DFT results

nitrogen substituting for oxygen together with added fluorine near the amorphous HfO<sub>2</sub>/amorphous In<sub>2</sub>O<sub>3</sub> interface, a-In<sub>2</sub>O<sub>3</sub> side of interface 1, d = 5.5 Å by TASK (remark: one site in one model; the glass itself may hold the carrier; includes a wider rearrangement of the stack; an unsure charge correction; its depth differs with its charge; the same calculation in HSE06 missed its lab check) => E<sub>t</sub> − E<sub>v</sub> (+6/+4), a-In<sub>2</sub>O<sub>3</sub> 0.97 eV